Calculated properties

r2SCAN (CP2K, on a learned potential's structure, mesh ang: 28, transmission mesh ang: 130) predicts that the Rh Σ5(210) GB with O inserted into cavity 1 has a specific GB resistivity γ of 0.768 fΩ m². LDA (CP2K, on a learned potential's structure) gives a Σ7 twist (111) grain boundary in Cu with its roomy atom taken out and S for its tight atom a specific GB resistivity γ of 0.373 fΩ m². r2SCAN (CP2K, on a learned potential's structure, transmission mesh ang: 130) predicts that the Cu Σ5(310) grain boundary has a specific GB resistivity γ of 0.15 fΩ m². r2SCAN (CP2K, on a learned potential's structure, mesh ang: 28, transmission mesh ang: 130) predicts that the Σ19(116) GB of Mo decorated with O in interstice 1 has a specific GB resistivity γ of 0.903 fΩ m². LDA (CP2K, unrelaxed, basis: double-ζ polarised, grid ry: 600, mesh ang: 28, reach ang: 12, transmission mesh ang: 130) gives the Ru (10-15) grain boundary (structure 2) a specific GB resistivity γ of 0.652 fΩ m². LDA (CP2K, on a learned potential's structure, grid ry: 600, mesh ang: 28, transmission mesh ang: 130) gives the Σ5(310) Mo GB interstitially co-doped with Cl at position 1 and S at position 2 a specific GB resistivity γ of 2.727 fΩ m². r2SCAN (CP2K, on a learned potential's structure, mesh ang: 28, transmission mesh ang: 130) predicts that a (10-13) grain boundary in Ru with O in hole 1 has a specific GB resistivity γ of 0.474 fΩ m². r2SCAN (our DFT code, on a learned potential's structure, mesh ang: 28, transmission mesh ang: 130) predicts that the copper Σ11(113) boundary hosting oxygen in interstitial void no. 1 has a specific GB resistivity γ of 1.706 fΩ m². r2SCAN (our DFT code, on a learned potential's structure, lead ang: 32, mesh ang: 28, transmission mesh ang: 130) predicts that the Mo Σ3(111) grain boundary has a specific GB resistivity γ of 0.77 fΩ m². r2SCAN (CP2K, on a learned potential's structure, mesh ang: 28, transmission mesh ang: 130) predicts that the Ru (10-14) grain boundary with C at interstitial site 1 has a specific GB resistivity γ of 0.665 fΩ m². LDA (CP2K, on a learned potential's structure) predicts that the Rh Σ19(331) GB (2× supercell) with co-segregated Si (interstitial site 2 and the small-volume substitutional site) and B (interstitial site 3 and the large-volume substitutional site) has a specific GB resistivity γ of 0.95 fΩ m². LDA (SIESTA, on a learned potential's structure, single-ζ) predicts that the Cu Σ5(310) GB with C inserted into cavity 2 has a specific GB resistivity γ of 0.617 fΩ m².